First-principles data

amorphous InZnO_x (In/Zn = 1/3), Zn atom (bonded to 4 O; 3.56 Å from the defect) at an O vacancy (charge +2; the missing O was bonded to 1 In and 3 Zn; nearest metals In at 2.1 Å, Zn at 2.3 Å, Zn at 2.7 Å, Zn at 3.1 Å and Zn at 3.2 Å) by LAK on r²SCAN geometries (remark: such values missed their lab check; a learned potential made the glass) → C_Q(⁶⁷Zn) 11.2 MHz
amorphous phase of InGaZnO4 (270 K/ps quench), O atom (bonded to 3 In; to 2 In and 1 Ga without the defect; 2.54 Å from the defect) at interstitial H (charge -1; as a hydroxyl; nearest metals Zn at 2.6 Å, Zn at 2.7 Å, Zn at 2.8 Å, In at 2.9 Å and In at 3.3 Å) by r2SCAN (remark: not checked against measurements; a learned potential made the glass; metals trap two of the electrons, and in HSE06 such forms are almost never as stable as charge +1; includes a lasting rearrangement of the glass; without the cell's charged background, about 0.2 eV higher per unit of positive charge; with the core hole its sign may differ) → O 1s BE shift (initial state only) vs. mean O BE of the defect-free film -0.26 eV, ΔEB(O 1s, initial state) with respect to the same site in the defect-free cell -0.12 eV